PET-MAD-S 1.6 (machine-learned potential) run on Na4AsF (R-3m) finished: elastic tensor component C11 = 36.31 GPa, elastic tensor component C12 = 19.11 GPa, elastic tensor component C13 = 7.64 GPa, elastic tensor component C33 = 78.46 GPa, elastic tensor component C44 = 11.83 GPa
MACE-MPA-0+D3(BJ) (machine-learned potential) run on GaSbSe2Te (R3m) (remark: doubtful: the cell is unstable against strain in DFT) finished: elastic tensor component C11 = 54.20 GPa, elastic tensor component C12 = 60.13 GPa, elastic tensor component C13 = 27.55 GPa, elastic tensor component C33 = 53.34 GPa, elastic tensor component C44 = 1.12 GPa
SevenNet-0 (machine-learned potential) run on Fe4SbP (P4mm) finished: elastic tensor component C11 = 149.0 GPa, elastic tensor component C12 = 106.3 GPa, elastic tensor component C13 = 92.96 GPa, elastic tensor component C33 = 166.3 GPa, elastic tensor component C44 = -253.8 GPa, largest normal-mode wavenumber at the simulation cell's Brillouin-zone center = 389.8 cm⁻¹
EAM (force field) run on fcc Ta (remark: doubtful: the cell is unstable against strain in DFT) finished: elastic tensor component C11 = 71.27 GPa, elastic tensor component C12 = 148.3 GPa, elastic tensor component C44 = 69.45 GPa
GFN1-xTB (tight binding) run on Ag (Im-3m) finished: elastic tensor component C11 = 98.08 GPa, elastic tensor component C12 = 115.1 GPa, elastic tensor component C44 = 45.96 GPa
PET-OMat-S (machine-learned potential) run on ZrSi6C7 (I-4m2) finished: elastic tensor component C11 = 423.5 GPa, elastic tensor component C12 = 28.16 GPa, elastic tensor component C13 = 117.5 GPa, elastic tensor component C33 = 339.8 GPa, elastic tensor component C44 = -13.29 GPa
MACE-MPA-0 (machine-learned potential) run on W2Hf4BN (P-3m1) finished: elastic tensor component C11 = 165.0 GPa, elastic tensor component C12 = 184.8 GPa, elastic tensor component C13 = 127.2 GPa, elastic tensor component C33 = 258.2 GPa, elastic tensor component C44 = 33.59 GPa
GGA-PBEsol run on ZrSiC2 (P3m1) (remark: doubtful: the cell is unstable against strain in DFT) finished: elastic tensor component C11 = 278.0 GPa, elastic tensor component C12 = 101.8 GPa, elastic tensor component C13 = 105.5 GPa, elastic tensor component C33 = 331.6 GPa, elastic tensor component C44 = -26.32 GPa